Q: What does r2SCAN give for a neutral tantalum monovacancy (v_Ta) (site 2 of 2) in N4Ta3V [P-6m2, #187] (32-atom supercell) (remark: doubtful)?
A: The cell spin magnetic moment is 0.189 μB and the maximum spin magnetic moment on a single atom is 0.037 μB.

Task: estimate the AM05+SOC result for boron replacing germanium (BGe) in clinoenstatite-type GeMgO3 (x_B = 25%).
Answer: cell spin magnetic moment 1 μB, maximum spin magnetic moment on a single atom 0.570 μB and magnitude of the largest atomic orbital magnetic moment 0.006 μB

Task: estimate the r2SCAN result for a neutral boron monovacancy (VB) in Al3BGa2N6 [R3, #146] (48-atom supercell).
Answer: cell spin magnetic moment 3 μB and maximum spin magnetic moment on a single atom 0.539 μB

Q: What does r2SCAN give for Ge substituting for As (site 1 of 4) in CdIn4As4Se [R3m] (1 in 16) (remark: doubtful: the moment doesn't fit the electron count, so bands are partly filled on this k-mesh)?
A: The cell spin magnetic moment is 0.556 μB and the maximum spin magnetic moment on a single atom is 0.126 μB.

Task: estimate the mBJ result for iridium replacing titanium (IrTi) in ecandrewsite (O3TiZn) (x_Ir = 12.5%).
Answer: cell spin magnetic moment 1 μB and maximum spin magnetic moment on a single atom 0.781 μB

Q: What does WC give for gold replacing nickel (AuNi) in rocksalt NiO (x_Au = 12.5%) (remark: not the ground state; doubtful: the moment doesn't fit the electron count, so bands are partly filled on this k-mesh)?
A: The cell spin magnetic moment is 11.24 μB and the maximum spin magnetic moment on a single atom is 1.512 μB.

Q: What does HISS give for rhenium replacing tungsten (ReW) in O3W [P-42_1m, #113] (substituted fraction x = 1/8) (remark: doubtful)?
A: The cell spin magnetic moment is 0.500 μB and the maximum spin magnetic moment on a single atom is 0.137 μB.

Q: What does PBEsol give for chlorine replacing oxygen (ClO) (site 3 of 4) in shortite C3Ca2Na2O9 (x_Cl = 11.1%)?
A: The cell spin magnetic moment is 1 μB and the maximum spin magnetic moment on a single atom is 0.207 μB.